Calculated properties

Sr2Ba2AsPH2 (#11) | r2SCAN+rVV10 | compression modulus: 36 GPa